When Zr₂CoZn in Amm2 is calculated with r2SCAN meta-GGA, the Zr 4d partial density of states at the Fermi level per eV per Zr atom is 1.12, the Co 3d partial density of states at the Fermi level per eV per Co atom is 0.56 and the Zn 3d partial density of states at the Fermi level per eV per Zn atom is 0.030. When ScHfIrPd in F-43m is calculated with r2SCAN meta-GGA, the C11 is 204 GPa, the C12 is 155 GPa and the C44 is 63.3 GPa.